{"formula": "dissociative electron attachment to gas-phase ZrCl₂I yielding Cl⁻ and ZrClI", "xc": "PBE0-D3(BJ)//ωB97X-D3(BJ)", "remark": "not checked against measurements", "thermochemical threshold energy at 0 K [eV]": 1.67}
{"formula": "electron-induced heterolytic cleavage MoO₂ClI → MoOClI⁺ + O⁻ in the gas phase", "xc": "PBE0-D3(BJ)//ωB97X-D3(BJ)", "remark": "not checked against measurements", "thermochemical threshold energy at 0 K [eV]": 13.33}